Within HSE06, ScPdAg [Fmm2] is found to have a mean atomic volume of 17.9 Å^3/atom.